Calculated properties

When Ba6Ir5O16 (Cmce, no. 64) is calculated with DFT (r2SCAN), the hydrostatic bulk modulus is 95.9 GPa.
We ran DFT (r2SCAN) on Ag2Nb4O7(SeO3)4 (P-1, no. 2) and found that its hydrostatic bulk modulus is 57.8 GPa.